Calculated properties

When Li3AgI4 [Pc] is calculated with r²SCAN, the cell volume per atom is 33.5 A^3/atom.
When MgHg4Zn3Se8 [P3m1] is calculated with HSE06, the cell volume per atom is 26.7 A^3/atom.
We ran SevenNet-0 (machine-learned potential) on Ba5ZnCd5 [Amm2] and found that its cell volume per atom is 36.6 A^3/atom.
We ran r²SCAN on Fe5Mn3 [I4/mmm] and found that its magnetization M is 1.95 μB/atom.